r²SCAN with HSE06 band edges gives interstitial H in BiCoSe [P213] a (1+/0) defect level above the top of the valence band of 0.79 eV and a (1+/0) defect level below the bottom of the conduction band of 0.03 eV.
HSE06 gives N on S's site in Ag3NbSe2S2 [Cmm2] a (0/1-) defect level above the top of the valence band of 0.55 eV and a (0/1-) defect level below the bottom of the conduction band of 1.73 eV.
HSE06 gives the Cl_S defect in 2H-molybdenum disulphide a (1+/0) defect level above the top of the valence band of 0.87 eV and a (1+/0) defect level below the bottom of the conduction band of 0.59 eV.
HSE06 gives interstitial P in BeSnP2 [I-42d] a (1+/1-) defect level above the top of the valence band of 1.24 eV and a (1+/1-) defect level below the bottom of the conduction band of 0.40 eV.
HSE06 gives the H_i-O_i complex in β-gallium(III) oxide [C2/m] a (2+/1+) defect level above the top of the valence band of 0.89 eV, a (2+/1+) defect level below the bottom of the conduction band of 3.30 eV, a (1+/1-) defect level above the top of the valence band of 2.56 eV and a (1+/1-) defect level below the bottom of the conduction band of 1.63 eV.
HSE06 gives the O_N defect in MgGeN2 (magnesium germanium nitride) [Cm] (site 2a at 0.44 0 0.8) a (1+/0) defect level above the top of the valence band of 2.72 eV and a (1+/0) defect level below the bottom of the conduction band of 0.04 eV.
HSE06 predicts that the Cd_Ga-Fe_Ga complex in GaN (gallium nitride) has a (1+/0) defect level above the top of the valence band of 0.04 eV, a (1+/0) defect level below the bottom of the conduction band of 3.16 eV, a (0/1-) defect level above the top of the valence band of 0.75 eV and a (0/1-) defect level below the bottom of the conduction band of 2.45 eV.
r²SCAN with HSE06 band edges predicts that the V_Sr defect in Sr3GaN3 [P6_3/m] (remark: further charges may be stable) has a (3+/2+) defect level above the top of the valence band of 0.15 eV, a (3+/2+) defect level below the bottom of the conduction band of 1.27 eV, a (2+/1-) defect level above the top of the valence band of 0.97 eV, a (2+/1-) defect level below the bottom of the conduction band of 0.45 eV, a (1-/2-) defect level above the top of the valence band of 1.03 eV and a (1-/2-) defect level below the bottom of the conduction band of 0.40 eV.